At the DFT (PBEsol) level, the (100) surface of In3Al2AsSb4 [C2] (19.8 Å film) shows an EA of 4.1 eV. At the mBEEF level, a 2D sheet of VS₂ [Cmce] (1 layer) shows an EA of 5.8 eV. According to HSE06+D3, a 2D sheet of ZrGeSeTe₃ [Cmc2₁] (2 layers) has an EA of 3.8 eV. According to DFT (PBEsol), the cotunnite-type EuCl₂ (010) surface (6.6 Å film) has an EA of 3.0 eV. According to HISS, the (110) surface of ZnTiO3 [Cmc21] (11.8 Å film) has an EA of 3.6 eV. According to HSE06 hybrid DFT, the BaCaBiBr (101̄1) surface [R3̄m] (4.5 Å film) has an EA of 2.6 eV. According to revTPSS, a Se dopant on an O site (Se_O) in a sheet of Ge₂O₃ (1 in 18) (remark: doubtful) has an EA of 2.5 eV. At the HSE06 hybrid DFT level, the AcTlSe₂ (101̄0) surface [R3̄m] (13.0 Å film) shows an EA of 2.9 eV. At the TASK level, a 2D sheet of Sb₂SSe₂ [R3m] (3 layers) (remark: doubtful) shows an EA of 5.3 eV. According to r2SCAN meta-GGA, the (101) surface of BaMg2Bi2 [I4/mmm] (13.2 Å film) has an EA of 3.6 eV. At the SOGGA level, the ordered Hf₀.₂₅Zr₀.₅Ti₀.₂₅O₂ (100) surface [Imm2] (10.1 Å film) (remark: doubtful: a label or description may not fit the structure that was computed) shows an EA of 5.0 eV. According to HLE16, the (010) surface of CuBSe2 [Pna21] (3.7 Å film) has an EA of 4.8 eV. At the HSE06 hybrid DFT level, the ordered Cd₀.₅Hg₀.₅S (100) surface [P4̄m2] (6.2 Å film) shows an EA of 4.1 eV. According to DFT-LDA, the KTiPSe₅ (110) surface [C2/m] (13.5 Å film) has an EA of 4.7 eV. According to mBEEF, the ordered Mg₀.₅Zn₀.₅O (100) surface [P4/nmm] (9.0 Å film) has an EA of 3.6 eV. At the HSE06 hybrid DFT level, the InGaSe₃ (010) surface [Cc] (11.9 Å film) shows an EA of 4.3 eV. According to SG4, the Cs₂BeO₂ (010) surface [C2/m] (8.8 Å film) has an EA of 1.0 eV. At the r2SCAN meta-GGA level, the BaMg₂P₂O₈ (101̄1) surface [P3̄] (12.0 Å film) shows an EA of 1.7 eV. At the r2SCAN meta-GGA level, the Sc₂Ag₂SnS₆ (010) surface [C2/m] (5.6 Å film) shows an EA of 3.9 eV. At the HSE06 hybrid DFT level, the (100) surface of Cu2GeSeTe2 [Imm2] (6.4 Å film) (remark: doubtful) shows an EA of 4.9 eV. According to DFT-LDA, the NaLiZnTe₂ (112̄0) surface [P3m1] (6.6 Å film) has an EA of 3.6 eV. According to DFT-LDA, a neutral S vacancy (V_S) (site 2 of 5) in a sheet of ordered Sn₀.₈Ge₀.₂SSe (30-atom cell) (remark: doubtful) has an EA of 5.4 eV. At the DFT-LDA level, the Sc₂Te₃ (010) surface [C2/m] (18.2 Å film) shows an EA of 4.6 eV. According to r2SCAN+D3(BJ), a sheet of Hf2ZrS4Se2 [Cm] (2 layers) (remark: doubtful) has an EA of 5.1 eV. At the r2SCAN+D3(BJ) level, the Ag₂GeS₂Te (010) surface [Imm2] (5.9 Å film) shows an EA of 4.4 eV. According to r2SCAN meta-GGA, the (001) surface of pyrite-type PbO2 [Pa-3] (5.4 Å film) has an EA of 6.8 eV. At the HSE06 hybrid DFT level, the MgHfO₃ (101̄1) surface [R3̄] (13.1 Å film) shows an EA of 2.1 eV. At the vdW-DF-C09 level, a 2D sheet of ordered InSe₀.₇₅S₀.₂₅ (remark: doubtful) shows an EA of 4.5 eV. According to WC, the ordered Hg₀.₅Zn₀.₅S₀.₇₅Se₀.₂₅ (010) surface [Cm] (10.0 Å film) has an EA of 4.1 eV. At the HSE03 level, the (101) surface of LiBiF4 [I41/a] (14.3 Å film) shows an EA of 1.5 eV. At the r2SCAN meta-GGA level, a thin film exposing the (001) face of ordered Sc₀.₅Al₀.₅N (about 8 Å thick ({100} on the underlying cubic axes), with Ga for the outermost Sc) shows an EA of 3.9 eV. According to r2SCAN meta-GGA, the ordered Cd₀.₅Zn₀.₅S (100) surface [P4̄m2] (17.7 Å film) has an EA of 4.1 eV.